Simulation summary

Zr-Ag-Zn compound Zr₃Ag₃Zn₂ (Pmm2), at the lattice parameters of Zr₃Ag₃Hg₂ | GGA-PBEsol | DOS within ~0.2 eV of EF 0.631 states/eV per atom
CaPd5 (P6/mmm), +1.6% biaxial strain in the (0001) plane | RPBE | DOS within ~0.2 eV of EF 0.971 states/eV per atom | energy relative to the unstrained structure 4.722 meV per atom | average in-plane stress (tensile positive) 2.499 GPa
gold tin antimonide AuSn₂Sb₂ (Aea2), under biaxial strain of -2% in the (001) plane | r²SCAN (remark: doubtful: it relaxed to a cell whose proportions differ from the given one's by over 8%) | DOS within ~0.2 eV of EF 0.421 states/eV per atom | average in-plane stress (tensile positive) 1.502 GPa
Ta3Nb3Ge2 (R32), +0.75% uniaxial strain along [0001] | GGA-PBEsol | DOS within ~0.2 eV of EF 1.211 states/eV per atom | energy relative to the unstrained structure 0.416 meV per atom | uniaxial stress σ (positive in tension) 1.219 GPa
Ir2PtRuSi4 (Pm) | GGA-PBEsol | DOS within ~0.2 eV of EF 0.332 states/eV per atom
full-Heusler MnCo₂Ge | GGA-PBE | DOS within ~0.2 eV of EF 0.333 states/eV per atom | Fermi-surface average of vF 4.951 10⁵ m/s | spin polarization near the Fermi level 96.87 % | maximum local spin moment 2.965 Bohr magnetons [observed: ordered moment = 3.61 μB (for Mn, spin moment, neutron scattering)]
tantalum molybdenum sulfide TaMoS₄, nanosheet, biaxial in-plane strain ε = +1.6% | r²SCAN | DOS within ~0.2 eV of EF 0.373 states/eV per atom
Ta₂W₃C₂N₃ (Pm) | TPSS | DOS within ~0.2 eV of EF 0.205 states/eV per atom
B2 TiCo (Pm-3m), -0.75% uniaxial strain along [111] | SCAN (remark: doubtful) | DOS within ~0.2 eV of EF 1.431 states/eV per atom | Fermi-surface average of vF 3.056 10⁵ m/s
lithium lanthanum antimonide LiLaSb₂ (P4/nmm), under biaxial strain of -0.75% in the (001) plane | GGA-PBEsol (remark: doubtful) | DOS within ~0.2 eV of EF 0.199 states/eV per atom
Cu₃SbS₄ (R3m), under 1.5 GPa pressure | GGA-PBE | DOS within ~0.2 eV of EF 0.611 states/eV per atom
ReWS₂Se₂, nanosheet | GGA-PBEsol | DOS within ~0.2 eV of EF 0.437 states/eV per atom
rock salt TiC (Fm-3m), under 7.5 GPa pressure | AM05 | DOS within ~0.2 eV of EF 0.148 states/eV per atom | polarization-averaged intraband plasma energy 3.606 eV | (ρλ)_avg over directions 23.46 10⁻¹⁶ Ω m²
lead mercury telluride PbHgTe₂ (R-3m), under 1 GPa pressure | WC | DOS within ~0.2 eV of EF 0.368 states/eV per atom | Fermi-surface average of vF 6.931 10⁵ m/s
CuSn4 (Ccce) | PBE+rVV10L (remark: doubtful) | DOS within ~0.2 eV of EF 0.429 states/eV per atom
B2 NbRu (Pm-3m) | WC | DOS within ~0.2 eV of EF 1.567 states/eV per atom | Fermi-surface average of vF 3.383 10⁵ m/s
titanium niobium nitride Ti₂NbN₃ (P-3m1), uniaxial [0001] strain of +1.5% | LDA (VWN) | DOS within ~0.2 eV of EF 0.452 states/eV per atom
In4GaAs2Bi3 (I-4m2) | GGA-PBE (remark: doubtful) | DOS within ~0.2 eV of EF 0.131 states/eV per atom
bismuth niobium selenide BiNbSe₄ (P-6m2), under biaxial strain of -3.6% in the (0001) plane | r²SCAN | DOS within ~0.2 eV of EF 0.802 states/eV per atom
zirconium molybdenum nitride ZrMoN₂ (P-3m1), uniaxial [0001] strain of +2% | GGA-PBEsol | DOS within ~0.2 eV of EF 0.290 states/eV per atom | energy relative to the unstrained structure 8.174 meV per atom | uniaxial stress σ (positive in tension) 12.19 GPa
NiAu (C2/m), -3% biaxial strain in the (100) plane | GGA-PBE | DOS within ~0.2 eV of EF 1.184 states/eV per atom | spin polarization near the Fermi level -63.90 % | maximum local spin moment 0.479 Bohr magnetons | energy relative to the unstrained structure 26.27 meV per atom | average in-plane stress (tensile positive) -10.59 GPa
manganese silver zinc nitride Mn₆AgZnN₂ (P4/mmm) | GGA-PBEsol | DOS within ~0.2 eV of EF 0.796 states/eV per atom | spin polarization near the Fermi level -16.48 % | maximum local spin moment 3.192 Bohr magnetons
InCuOTe (Pmm2), at the lattice parameters of ScCuOTe | PBE+U (remark: doubtful) | DOS within ~0.2 eV of EF 0.234 states/eV per atom
NiAs-type BiNi (P63/mmc) | r2SCAN+rVV10 | DOS within ~0.2 eV of EF 0.633 states/eV per atom | Fermi-surface average of vF 6.029 10⁵ m/s
Ni3Ge2 (P-6m2) | GGA-PBEsol | DOS within ~0.2 eV of EF 0.471 states/eV per atom
Fe₂AsBr (P-6m2), under 15 GPa pressure | GGA-PBEsol | DOS within ~0.2 eV of EF 0.857 states/eV per atom | Fermi-surface average of vF 1.642 10⁵ m/s | spin polarization near the Fermi level -49.81 % | maximum local spin moment 1.175 Bohr magnetons
LiRhPtBi (F-43m) | GGA-PBE (remark: doubtful: the average over energy may be far from the value at the Fermi level itself, and can even change the other way) | DOS within ~0.2 eV of EF 0.903 states/eV per atom
CaTiO₂Te (P3m1) | BLYP | DOS within ~0.2 eV of EF 0.234 states/eV per atom
Sc-Ta-Pd compound ScTaPd₆ (P4/mmm), uniaxial [001] strain of +4.5% | r²SCAN (remark: doubtful) | DOS within ~0.2 eV of EF 0.200 states/eV per atom
cobalt iron nitride CoFeN₂ (P-4m2), +2.4% (001) biaxial strain, out-of-plane dimension fixed | GGA-PBE | DOS within ~0.2 eV of EF 0.682 states/eV per atom | Fermi-surface average of vF 3.198 10⁵ m/s | energy relative to the unstrained structure 18.34 meV per atom | average in-plane stress (tensile positive) 11.87 GPa
α-Sn, under 3 GPa pressure | WC (remark: doubtful) | DOS within ~0.2 eV of EF 0.065 states/eV per atom
Sc-Ni compound ScNi₅ (P6/mmm) | GGA-PBEsol | DOS within ~0.2 eV of EF 0.971 states/eV per atom | spin polarization near the Fermi level -33.75 % | maximum local spin moment 0.390 Bohr magnetons